Simulation summary

r2SCAN on r2SCAN+rVV10 geometries predicts that a surface Ge atom (bonded to 3 Ge, and to Cl of the adsorbate; 0.5 Å below the adsorbate-free surface's top heavy atom) beside reacted BCl3 (split into BCl2 (on Ge) and Cl (on Ge)) on bare Ge(100) p(2×2) surface with tilted dimers (coverage = 0.78/nm2) (remark: other products may be lower) has a ground-state q_Bader(Ge) of 0.43 e and a net Bader charge of the core-ionized germanium atom, core-hole charge included of 0.18 e.